Computed values

Formula; Space group; System; Method; Remark; Result
bare Ru(0001); -; S atom (bonded to H and C, and to 2 Ru of the surface) of intact adsorbed EtSH, coverage 0.99 per nm²; r2SCAN on r2SCAN+rVV10 geometries; at best metastable, as a reacted form is lower; "Bader effective charge of sulfur in the ground state -0.03 e; Bader charge of S with the core hole (hole charge included) -0.24 e; core-hole-induced increase in the adsorbate's Bader electron count (overestimates CT) 0.80"
2H-MoS2; -; C_S-C_S, 2H polytype, at the measured lattice, charge 0, atom: S with 3 Mo at 2.40 to 2.41 Å, 3.2 Å from the defect; r²SCAN; -; "ground-state partial charge on sulfur from Bader analysis -0.65 e; change in S Bader charge relative to the perfect crystal -0.02 e"
hydroxylated α-Al2O3(0001), with 15.3 bridging OH per nm²; -; "S atom (in C2H5S; bonded to C, and to Al of the surface; accepting 2 H bonds from O) of the adsorbed product of the step OH* + EtSH → SEt* + H2O, coverage 0.73 per nm²"; r2SCAN on r2SCAN+rVV10 geometries; the product may have lower forms; "Bader effective charge of sulfur in the ground state -0.71 e; Bader charge of S with the core hole (hole charge included) -0.38 e; core-hole-induced increase in the adsorbate's Bader electron count (overestimates CT) 0.23"
2H-WS2; -; V_W-V_W, polytype 2H, measured unit-cell dimensions, charge q = 0; r²SCAN; -; "Bader charge of one S atom 3.4 Å from the defect center -0.63 e; Bader charge of one S atom 3.5 Å from the defect center -0.55 e; Bader charge of one S atom 3.6 Å from the defect center -0.60 e; Bader charge of one W atom 3.7 Å from the defect center 1.45 e; Bader charge of one S atom 3.7 Å from the defect center -0.63 e; Bader charge of one S atom 3.9 Å from the defect center -0.69 e"
pristine C54 TiSi2(001); -; "S atom (in SH; bonded to H, and to Si and Ti of the surface) of reacted H2S (split into SH (on Si and Ti) and H (on Si and Ti)), at a coverage of 0.64/nm²"; r2SCAN on r2SCAN+rVV10 geometries; "the thin slab distorts; the surface is metastable, as it has a lower form; other products may be lower"; "Bader effective charge of sulfur in the ground state -0.64 e; Bader charge of S with the core hole (hole charge included) -0.51 e; core-hole-induced increase in the adsorbate's Bader electron count (overestimates CT) 0.57"
beta-Ga2O3; C2/m, No. 12; S_O-H_i, charge +1, on the O site with 3 Ga at 1.84 to 1.94 Å, atom: S with 3 Ga at 2.19 to 2.30 Å and 1 O at 2.83 Å, part of the defect; r²SCAN; -; ground-state partial charge on sulfur from Bader analysis -1.00 e
Rh; Fm-3m, No. 225; S_Rh at the (111) CTB; r²SCAN; -; "sulfur Bader net charge at the nearest site to the fault plane -0.33 e; nearest-neighbour distance of S at the site closest to the fault plane 2.329 angstrom; net atomic charge of S from Bader analysis, far from the fault -0.33 e; shortest interatomic distance to S at a site far from the fault 2.333 angstrom; relaxation volume at a bulk-like site far from the fault plane 2.2 Å3"
CoAl; Pm-3m, No. 221; S bound to the Al vacancy, S with 8 Co and 6 Al neighbors; r²SCAN; run without spin, though r2SCAN would give the crystal moments; "Bader charge on S -0.81 e; Bader atomic volume of sulfur 13.4 Å3"